RPBE ΔSCF on r2SCAN+rVV10 geometries run on clean NiSi(010) (Pnma setting, b the shortest axis), surface Ni atom (bonded to 4 Si, and to Cl and W of the adsorbate; 0.2 Å above the adsorbate-free surface's top heavy atom) beside intact adsorbed WCl5, adsorption density 0.89 nm⁻² (remark: its lab check passed, but had no case like this; the thin slab distorts; the surface is metastable, as it has a lower form; its calibration, in a metal, may not carry over; at best metastable, as a reacted form is lower) finished: BE(Ni 2p3/2) relative to the Fermi edge with single-line experimental calibration = 852.91 eV
PBEsol ΔSCF on r2SCAN+rVV10 geometries run on (101) surface of α-cristobalite SiO2 bearing 2.4 trimethylsiloxy and 2.4 OH groups per square nanometer, Ni atom (in C10H10Ni; bonded to 8 C) of reacted NiCp2 (turned into C11H13Ni (with CH3 from the slab, on Si)), adsorption density 0.61 nm⁻² (remark: its lab check passed, but had no case like this; one of several forms of this termination; its calibration, in a metal, may not carry over; other products may be lower; less sure for a transition metal in a compound) finished: Ni 2p3/2 core ionization energy (relative to the vacuum level of the surface with no adsorbate, calibrated using one experimental peak) = 858.40 eV